Computed values

Task: estimate the rev-vdW-DF2 result for Ru(CO) adsorbed on Ru(0001) precovered with 11.8 O per nm² (1.02 nm² cell) (remark: this method missed its lab check on clean surfaces).
Answer: formation energy relative to Ru(s), CH₄(g), H₂O(g) and H₂(g) 2.90 eV and adsorption energy penalty vs. the clean surface (positive = weaker binding) 0.64 eV